Computed values

According to rev-vdW-DF2, Sn2PtS6 (#12) has a harmonic average of the effective mass of holes over crystal directions of 0.528 mₑ. According to DFT (LDA), ZrSe2Cl2 (#12) (remark: doubtful) has a harmonic average of the effective mass of holes over crystal directions of 1.416 mₑ.